{"formula": "CdTe(001)–CaSi interface", "xc": "r2SCAN with HSE06 band edges", "remark": "this method failed a lab check: a barrier's change between two contacts on one III–V crystal; this method failed a lab check: a barrier's change between two nitrides or other such compounds on Si or Ge", "electron barrier height [eV]": 0.00, "hole barrier height [eV]": 1.24}
{"formula": "Cmcm HfGe2(010) on Pnma SrZrO3(010)", "xc": "r2SCAN+rVV10 with HSE06 band edges", "remark": "this method failed a lab check: a barrier's change between two metals on one substrate", "electron barrier height [eV]": 1.03, "hole barrier height [eV]": 4.28}